{"formula": "Na2Cu2F5", "sg": "C2/m", "xc": "r2SCAN", "nearest neighbours (Cu–F) [Å]": 1.90, "nearest neighbours (Na–F) [Å]": 2.22}
{"formula": "K₂U₂Se₅", "sg": "Cmce, no. 64", "xc": "r2SCAN+rVV10", "nearest neighbours (U–Se) [Å]": 2.84, "nearest neighbours (K–Se) [Å]": 3.24}